We ran DFT (PBEsol) on an Os2GeSi2(021) slab (Pbcn) and found that its electron work function is 4.63 eV.
We ran r2SCAN meta-GGA on Na2CaOsN4 (I-42m) and found that its volume per atom is 16.4 Å^3/atom.
When Mg2ZnO3 (I4/mmm) is calculated with HSE06 hybrid DFT (remark: or more), the minimum vertical separation between the two lowest conduction bands near the CBM (HSE06) is 3 eV.
We ran r2SCAN meta-GGA on a Rb2HfO2F2(001) slab (I4/mmm) and found that its ionization energy is 3.09 eV.
When a β-zirconium monosilicide(111) slab is calculated with r2SCAN meta-GGA (remark: on (111), nearest to Si and Zr), the energy of dissociatively adsorbed CH4 with adjacent fragments, using the r²SCAN functional is 0.45 eV.
When Hf7O13(TeO3) (P1) is calculated with QSGW with the vertex, the Eg (QSGW with vertex corrections) is 6.04 eV.
When W3Re2C4 (P63/mmc) is calculated with r2SCAN meta-GGA, the theoretical density is 16.62 g/cm^3, the signed distance to the hull of all other phases (positive above) is 19 meV per atom, the cohesive energy (E_coh) is 7.84 eV/atom and the N(EF) is 0.19 per eV per atom.
When Zn4Be12Se15 (I-43m) is calculated with r2SCAN+rVV10, the E_f is -0.84 eV/atom.
When Ta3Ga2C2 (P-3m1) is calculated with r2SCAN meta-GGA, the volume per atom is 14.2 Å^3/atom.
We ran r2SCAN+rVV10 on MnHf3Se7 (R-3) and found that its theoretical density is 6.77 g/cm^3, its signed distance to the hull of all other phases (positive above) is 57 meV per atom and its cohesive energy (E_coh) is 5.23 eV/atom.
We ran r2SCAN meta-GGA on Li3Ca2PN4 (P21/m) and found that its volume per atom is 10.9 Å^3/atom.
We ran r2SCAN+rVV10 on Na6Ba2SrTe6 (R-3) and found that its volume per atom is 35.2 Å^3/atom.
We ran r2SCAN+rVV10 on La2SiO4Te (Pbcm) and found that its theoretical density is 6.19 g/cm^3, its signed distance to the hull of all other phases (positive above) is -40 meV per atom and its cohesive energy (E_coh) is 6.69 eV/atom.
We ran r2SCAN+rVV10 on InAsS4 (I-4) and found that its bulk modulus B is 23 GPa.
When Ba2La8Al2As2O3 (I4/mmm) is calculated with r2SCAN+rVV10, the calculated bandgap energy is 0.00 eV.
When Y2ZnSe4 (P63mc) is calculated with r2SCAN meta-GGA, the theoretical density is 4.89 g/cm^3, the signed distance to the hull of all other phases (positive above) is 39 meV per atom and the cohesive energy (E_coh) is 4.61 eV/atom.
We ran r2SCAN meta-GGA on a Ho3As5O12(10-11) slab (R3) (remark: perhaps lowered by a distortion) and found that its surface formation energy is 0.80 J m⁻².
When IrPd21Ge8Te6 (Cm) is calculated with r2SCAN meta-GGA, the theoretical density is 9.89 g/cm^3, the signed distance to the hull of all other phases (positive above) is 48 meV per atom, the cohesive energy (E_coh) is 4.25 eV/atom and the N(EF) is 0.32 per eV per atom.
We ran r2SCAN meta-GGA on RbSr4GdAg6(AsO4)6 (P-1) and found that its E_f is -1.77 eV/atom.
We ran RPBE on a B2 IrAl(110) slab and found that its RPBE ΔE_ads(*Cl) is -0.71 eV.
We ran r2SCAN meta-GGA on Dy5Lu3Ir2Al2 (F-43m) and found that its volume per atom is 24.7 Å^3/atom.
We ran r2SCAN+U on AgFeW2O8 (P2/c) and found that its theoretical density is 7.59 g/cm^3 and its signed distance to the hull of all other phases (positive above) is -3 meV per atom.
When HgCdP4 (P21/c) is calculated with r2SCAN+rVV10, the modulus of rigidity (G) is 29 GPa and the modulus of elasticity in tension is 75 GPa.
When h-yttrium indate is calculated with HSE06 hybrid DFT, the calculated smallest direct band-gap energy Eg,dir is 3.91 eV, the theoretical density is 6.00 g/cm^3 and the signed distance to the hull of all other phases (positive above) is 1 meV per atom.